Calculated properties

## SrZnGaGe2 (I-4m2)
r2SCAN meta-GGA results
bulk modulus: 59 GPa

## CsRbAu2Br2F4 (Cm)
HSE06 hybrid DFT results
computed band gap: 2.3 eV

## MgV2O6 (C2/m), at 8 GPa
r2SCAN meta-GGA results
lowest optical phonon at the zone centre (negative if imaginary): 184.7 cm⁻¹
mean lattice thermal conductivity at 300 K: 7.703 W/(m K)
mean lattice thermal conductivity at 300 K with a single isotope of each element: 7.728 W/(m K)

## AsSeCl (P3m1), +3% biaxial strain in the (0001) plane
revM11 results
computed smallest direct gap: 5.827 eV

## YHgO6I (P312)
GGA-PBEsol results
volume: 14 Å³ per atom

## AgLi2LaP2 (P-3m1)
GGA-PBEsol results
shear modulus (Hill average): 25.37 GPa
Young's modulus (Hill average): 67.85 GPa
elastic constant C11: 130.9 GPa
elastic constant C12: 38.27 GPa
elastic constant C13: 37.11 GPa

## V4AuAlC2 (P-6m2)
r2SCAN meta-GGA results
formation energy: -0.5 eV per atom

## TaNb2Cr2Mo (Cmmm)
HSE06 hybrid DFT results
density of states within about 0.2 eV of the Fermi level: 0.593 states/eV per atom